{"compound": "LaY2ScIn4", "space_group": "R-3m", "method": "vdW-DF3-opt1", "remark": "doubtful: it includes the strain energy of another functional's geometry", "ΔE_f [eV atom⁻¹]": -0.48}
{"compound": "Sc3Se2S", "space_group": "Immm", "method": "HSE", "remark": "doubtful: it includes the strain energy of another functional's geometry", "ΔE_f [eV atom⁻¹]": -1.85}